DFT results

## K2SnTe5 [I4/mcm]
an independent-particle absorption spectrum (r²SCAN+rVV10, shifted to HSE06's gap) results
birefringence at 589 nm: 0.640
refractive index at 589 nm: 2.72
computed height of the onset of absorption above the band gap: 0.19 eV

## Hf4CN3 [R-3m], wavelength: 800, thickness: 10
PBEsol, for the best-conducting or the mean polarisation results
remark: above a zero of ε1 at 2.79 eV that is too damped to count
energy of the lowest plasmon for the best-conducting or the mean polarisation: 18.71 eV

## ordered Ba0.5Sr0.5Cu2Ga [R-3m]
r²SCAN+rVV10 results
formation energy: -0.3 eV/atom

## Li4Be2P2S [I4/mmm]
HSE06 results
computed band gap: 2.3 eV

## Hf2SnN MAX phase [P63/mmc]
r²SCAN results
phonon-limited resistivity at 300 K: 18 μΩ cm

## Li2CaMgCl6 [C2/m]
r²SCAN results
volume: 22 Å³/atom

## B2 PtAl [Pm-3m]
r²SCAN+rVV10 results
volume: 14 Å³/atom

## CsNa2PS4 [I-42m]
r²SCAN+rVV10 results
net magnetic moment: 0.0 μB/atom